Calculated properties

Compound & Symmetry & System & Theory & Result & observed \\
\hline
Cu3Zn & Pm-3m & (111) surface, 6.3 Å film & MVS & work function φ 4.65 eV & - \\
In & P4132 & (001) surface, 8.1 Å film & HSE06 & calculated band gap E$_{g}$ 0.00 eV & bulk In (phase not stated): band gap 0 eV (a metal, no gap) \\